First-principles data

breaking of the Si-N bond of the SiN_x model cluster SiF₃-NHSiH₃ by the HF/H₃O⁺ pair in water, 3 further explicit waters, etchant at 1 mol/L, its parts already together, associative path by LC-ωPBE-D3(BJ)/SMD//B3LYP-D4 (remark: this method missed its lab check; in ωB97M-V/SMD it lies below a neighboring minimum, so is no barrier from that side) -> relative free energy of the second transition structure (H transfer) at 25 °C, with the sum of the isolated reactants set to zero 20.0 kJ mol⁻¹
the aqueous cleavage of the Si-O bond of Si(OSiH3)2(OH)-OSiH3 (a cluster model of SiO2) by acid hydrolysis with H3O⁺, 3 further explicit waters, etchant at 1 mol/L, associative path by r2SCAN-D4/SMD//B3LYP-D4 (remark: this method missed its lab check; in ωB97M-V/SMD it lies below a neighboring minimum, so is no barrier from that side; probably too high, as the hydronium must stay beside the bond) -> relative free energy of the second transition structure (H transfer) at 25 °C, with the sum of the isolated reactants set to zero 80.5 kJ mol⁻¹
reaction in which peracetic acid oxidizes the Ge–Si bond of the SiGe model cluster Ge(SiH₃)F₂–SiH₃ in water, 3 further explicit waters, etchant at 1 mol/L, multistep oxidation by LC-ωPBE-D3(BJ)/SMD//B3LYP-D4 (remark: this method missed its lab check; no saddle was found, so a constrained structure stands in for it) -> Gibbs free energy change ΔG on going from the separated reactants to the second TS (Ge–Si scission) at 25 °C 79.2 kJ mol⁻¹
the aqueous cleavage of the Ge-O bond of Ge(OH)2F-OGe(OH)3 (a cluster model of GeO2) by HF, 3 further explicit waters, etchant at 1 mol/L, associative path by ωB97M-V/C-PCM//B3LYP-D4 (remark: this method missed its lab check; in ωB97M-V/SMD it lies below a neighboring minimum, so is no barrier from that side) -> relative free energy of the second transition structure (H transfer) at 25 °C, with the sum of the isolated reactants set to zero 0.6 kJ mol⁻¹, Gibbs free energy of the fourth transition state (H transfer) relative to the separated reactants at 25 °C 9.0 kJ mol⁻¹, G_rel (TS5, H transfer, 25 °C, zero at separated reactants) 11.7 kJ mol⁻¹
H₂SO₄-mediated Hf–O bond scission in the HfO₂ model cluster Hf(OH)₃-OHf(OH)₃ in water, 3 further explicit waters, etchant at 1 mol/L, its parts already together, a path on which the metal first binds the new group by ωB97M-V/C-PCM//B3LYP-D4 (remark: this method missed its lab check; in ωB97M-V/SMD it lies below a neighboring minimum, so is no barrier from that side; includes the metal's uptake of water; the metal may hold too few waters; forms with a further bridge, which can be much lower, were left out) -> relative free energy of the second transition structure (H transfer) at 25 °C, with the sum of the isolated reactants set to zero -172.7 kJ mol⁻¹
aqueous cleavage of the Si-O bond of Si(OSi(OH)3)F2-OSi(OH)3 (a cluster model of SiO2) by HF with H3O⁺, 3 further explicit waters, etchant at 1 mol/L, its parts already together, associative path by ωB97M-V/SMD//B3LYP-D4 (remark: this method missed its lab check; in ωB97M-V/SMD it lies below a neighboring minimum, so is no barrier from that side) -> relative free energy of the second transition structure (H transfer) at 25 °C, with the sum of the isolated reactants set to zero 33.4 kJ mol⁻¹, Gibbs free energy change from the isolated reactants to transition state 3 (silicon–oxygen bond scission) at 25 °C 34.7 kJ mol⁻¹
aqueous cleavage of the Si-O bond of Si(OH)-O at a bridgehead of the cage Si(OSiH2O)3SiH (a cluster model of SiO2) by HF, 3 further explicit waters, etchant at 1 mol/L, associative path by LC-ωPBE-D3(BJ)/SMD//B3LYP-D4 (remark: this method missed its lab check; in ωB97M-V/SMD it lies below a neighboring minimum, so is no barrier from that side) -> G(TS2) − G(separated reactants) for Si–O bond breaking with H transfer at 25 °C 45.4 kJ mol⁻¹
Si-O hydrolysis aided by H₂PO₄⁻ (aqueous, SiO₂ modeled as the cluster SiF₃-OSi(OH)₃), 3 further explicit waters, etchant at 1 mol/L, associative path by LC-ωPBE-D3(BJ)/SMD//B3LYP-D4 (remark: this method missed its lab check; in ωB97M-V/SMD it lies below a neighboring minimum, so is no barrier from that side) -> relative free energy of the second transition structure (H transfer) at 25 °C, with the sum of the isolated reactants set to zero -17.9 kJ mol⁻¹, relative Gibbs energy of the third transition state (hydrogen transfer, 25 °C, separated reactants = 0) 10.0 kJ mol⁻¹
aqueous oxidation of the Si-C bond of SiF3-CH3 (a cluster model of a low-k organosilicate) by peracetic acid, 3 further explicit waters, etchant at 1 mol/L, multistep oxidation by ωB97M-V/C-PCM//B3LYP-D4 (remark: this method missed its lab check; probably too high, as this functional overestimates saddles with a long O-O bond) -> Gibbs energy of the second transition state relative to the separated reactants (C-O forms, Si-C breaks and O-O breaks, 25 °C) 158.1 kJ/mol
the aqueous cleavage of the Si-Si bond of SiH2(OH)-SiH3 (a cluster model of silicon) by water, 3 further explicit waters, in pure water, direct path with no adduct by ωB97M-V/SMD//B3LYP-D4 (remark: this method missed its lab check; in ωB97M-V/SMD it lies below a neighboring minimum, so is no barrier from that side) -> TS2 free energy vs. free reactants (2 H transfers, 25 °C) 76.2 kJ mol⁻¹
ethylenediamine-mediated aqueous Si–N bond hydrolysis in the SiF₃-N(SiH₃)₂ cluster model of SiN_x, 3 further explicit waters, etchant at 1 mol/L, associative path by LC-ωPBE-D3(BJ)/SMD//B3LYP-D4 (remark: this method missed its lab check; in ωB97M-V/SMD it lies below a neighboring minimum, so is no barrier from that side) -> TS2 free energy vs. free reactants (2 H transfers, 25 °C) -5.1 kJ mol⁻¹
aqueous cleavage of the Si-N bond of Si(NH2)3-NH2 (a cluster model of silicon nitride) by HO2⁻ (keeping its O-O bond), 3 further explicit waters, etchant at 1 mol/L, associative path by PBE0-D3(BJ)/SMD//B3LYP-D4 (remark: this method missed its lab check; in ωB97M-V/SMD it lies below a neighboring minimum, so is no barrier from that side) -> relative free energy of the second transition structure (H transfer) at 25 °C, with the sum of the isolated reactants set to zero 29.9 kJ mol⁻¹
Ge(OH)₃-Cl + H₃O⁺(aq) (acid hydrolysis, Ge–Cl cleavage), 3 further explicit waters, etchant at 1 mol/L, associative path by r2SCAN-D4/SMD//B3LYP-D4 (remark: this method missed its lab check; in ωB97M-V/SMD it lies below a neighboring minimum, so is no barrier from that side; probably too high, as the hydronium must stay beside the bond) -> TS2 free energy vs. free reactants (2 H transfers, 25 °C) 49.7 kJ mol⁻¹
cleavage of the Si–N bond by aqueous HF₂⁻ in the Si(CH₃)(OH)₂-NHSiH₃ cluster model of SiCN, 3 further explicit waters, etchant at 1 mol/L, associative path by PBE0-D3(BJ)/SMD//B3LYP-D4 (remark: this method missed its lab check; in ωB97M-V/SMD it lies below a neighboring minimum, so is no barrier from that side) -> Gibbs free energy change ΔG on going from the separated reactants to the second TS (Si–N scission) at 25 °C 18.7 kJ mol⁻¹
the aqueous cleavage of the Si-O bond of Si(OH)3-OB(OH)3⁻ (a cluster model of borosilicate glass) by HF with H3O⁺, 3 further explicit waters, etchant at 1 mol/L, its parts already together, associative path by PBE0-D3(BJ)/SMD//B3LYP-D4 (remark: this method missed its lab check; in ωB97M-V/SMD it lies below a neighboring minimum, so is no barrier from that side) -> relative free energy of the second transition structure (H transfer) at 25 °C, with the sum of the isolated reactants set to zero -4.7 kJ mol⁻¹, Gibbs free energy of the fourth transition state (H transfer) relative to the separated reactants at 25 °C -6.5 kJ mol⁻¹
the aqueous cleavage of the Hf-N bond of Hf(OH)3-NHHf(OH)3 (a cluster model of the oxidised surface of a nitride of Hf) by HF with H3O⁺, 3 further explicit waters, etchant at 1 mol/L, its parts already together, a path on which the metal first binds the new group by PBE0-D3(BJ)/SMD//B3LYP-D4 (remark: this method missed its lab check; no saddle was found, so a constrained structure stands in for it; includes the metal's uptake of water; the metal may hold too few waters; forms with a further bridge, which can be much lower, were left out) -> Gibbs free energy change ΔG on going from the separated reactants to the second TS (Hf–N scission) at 25 °C -159.6 kJ mol⁻¹
splitting of Ge(OH)₃-OGe(OH)₃ (model cluster for GeO₂) at its Ge–O bond by aqueous HF with two etchant molecules taking part, 3 further explicit waters, etchant at 1 mol/L, its parts already together, associative path by LC-ωPBE-D3(BJ)/SMD//B3LYP-D4 (remark: this method missed its lab check; in ωB97M-V/SMD it lies below a neighboring minimum, so is no barrier from that side) -> relative free energy of the second transition structure (H transfer) at 25 °C, with the sum of the isolated reactants set to zero 20.5 kJ mol⁻¹
aqueous cleavage of the B-N bond of B(OH)2-NHB(NH2)2 (a cluster model of boron nitride) by water (helped by H3PO4), 3 further explicit waters, etchant at 1 mol/L, associative path by ωB97M-V/C-PCM//B3LYP-D4 (remark: this method missed its lab check; in ωB97M-V/SMD it lies below a neighboring minimum, so is no barrier from that side) -> relative free energy of the second transition structure (H transfer) at 25 °C, with the sum of the isolated reactants set to zero 37.8 kJ mol⁻¹
the aqueous oxidation of the Ge-Si bond of Ge(SiH3)(OH)2-SiH3 (a cluster model of SiGe) by HOCl, 3 further explicit waters, etchant at 1 mol/L, multistep oxidation by LC-ωPBE-D3(BJ)/SMD//B3LYP-D4 (remark: this method missed its lab check; in ωB97M-V/SMD it lies below a neighboring minimum, so is no barrier from that side) -> relative free energy of the second transition structure (H transfer) at 25 °C, with the sum of the isolated reactants set to zero 51.6 kJ mol⁻¹
Ge–H bond cleavage in the germanium cluster model Ge(GeH₃)₂(OH)-H by OH⁻ in aqueous solution, 3 further explicit waters, etchant at 1 mol/L, associative path by ωB97M-V/SMD//B3LYP-D4 (remark: this method missed its lab check; no saddle was found, so a constrained structure stands in for it) -> Gibbs free energy change ΔG on going from the separated reactants to the second TS (Ge–H scission) at 25 °C 98.5 kJ mol⁻¹
hydrolysis in liquid water of the Si–O linkage of a Si(OSiH₃)₂(CH₃)-OSiH₃ cluster representing a low-dielectric-constant organosilicate, 3 further explicit waters, in pure water, associative path by DLPNO-CCSD(T)/CBS//B3LYP-D4 plus ωB97M-V/SMD solvation (remark: this method missed its lab check; in ωB97M-V/SMD it lies below a neighboring minimum, so is no barrier from that side) -> relative free energy of the second transition structure (H transfer) at 25 °C, with the sum of the isolated reactants set to zero 117.7 kJ mol⁻¹
cleavage of the Si–Ge bond by aqueous OH⁻ in the Si(GeH₃)(OH)₂-GeH₃ cluster model of SiGe, 3 further explicit waters, etchant at 1 mol/L, associative path by LC-ωPBE-D3(BJ)/SMD//B3LYP-D4 (remark: this method missed its lab check; in ωB97M-V/SMD it lies below a neighboring minimum, so is no barrier from that side) -> Gibbs free energy change ΔG on going from the separated reactants to the second TS (Si–Ge scission) at 25 °C 13.1 kJ mol⁻¹
Si–O bond cleavage in the low-k organosilicate cluster model Si(CH₃)(OH)₂–OSiH₃ by HF with H₃PO₄ in aqueous solution, 3 further explicit waters, etchant at 1 mol/L, its parts already together, associative path by ωB97M-V/SMD//B3LYP-D4 (remark: this method missed its lab check; in ωB97M-V/SMD it lies below a neighboring minimum, so is no barrier from that side) -> relative free energy of the second transition structure (H transfer) at 25 °C, with the sum of the isolated reactants set to zero 55.6 kJ mol⁻¹, Gibbs free energy change from the isolated reactants to transition state 3 (silicon–oxygen bond scission) at 25 °C 54.0 kJ mol⁻¹
aqueous cleavage of the Si-H bond of SiH(SiH3)2-H (a cluster model of silicon) by OH⁻ with N(CH3)4⁺, 3 further explicit waters, etchant at 1 mol/L, its parts already together, associative path by ωB97M-V/SMD//B3LYP-D4 (remark: this method missed its lab check; no saddle was found, so a constrained structure stands in for it) -> Gibbs free energy change ΔG on going from the separated reactants to the second TS (Si–H scission) at 25 °C 63.2 kJ mol⁻¹